Calculated properties

The reaction Hf(NMe2)4 → Hf(NMe2)3* + NMe2* (dissociative adsorption) on Ru(0001) with an ordered (2×2) adlayer of hcp-site O at θ = 1/4 (1.01 nm² cell) was studied in r2SCAN+rVV10 (remark: crowded by its periodic images), where its d(Hf–N) at the TS (bond cleaved) equals 3.10 Å and its ν<sub>i</sub>(TS), lower bound equals 60 cm^-1.
Within r2SCAN+rVV10, the reaction Hf(NMe2)4 → Hf(NMe2)3* + NMe2* (dissociative adsorption) on pristine Ir(111) surface (1.02 nm² cell) (remark: crowded by its periodic images; the saddle covers only a later part of the step) is found to have a d(Hf–N) at the TS (bond cleaved) of 3.08 Å and a ν<sub>i</sub>(TS), lower bound of 31 cm^-1.
Within r2SCAN+rVV10, the reaction HfCp(NMe2)3 → Hf(C5H5)(NMe2)2* + NMe2* (HfCp(NMe2)3 = (cyclopentadienyl)tris(dimethylamido)hafnium) on clean molybdenum (110) surface (1.12 nm² cell) (remark: crowded by its periodic images) is found to have a d<sub>TS</sub>(Hf–N) of the bond cleaved in the reaction of 2.82 Å and a lower bound on the imaginary frequency along the reaction coordinate at the transition state of 65 cm^-1.